DFT results

| Compound | Symmetry | Case | Theory | Length of the most stretched Ta–Ta bond at 0% tensile strain [Å] | Length of the most stretched Ta–Ta bond at 1% tensile strain [Å] | Length of the most stretched Ta–Ta bond at 2.5% tensile strain [Å] | Length of the most stretched Ta–Ta bond at 5% tensile strain [Å] | Length of the most stretched Ta–Ta bond at 7.5% tensile strain [Å] | Length of the most stretched Ta–Ta bond at 10% tensile strain [Å] |
|---|---|---|---|---|---|---|---|---|---|
| Ta | Im-3m | under a constant hydrostatic pressure of 4 GPa, in tension along [100], other stresses relaxed, stress and strain counted from the hydrostatic state | r2SCAN meta-GGA | 3.282 | 3.315 | 3.364 | 3.446 | 3.528 | 3.610 |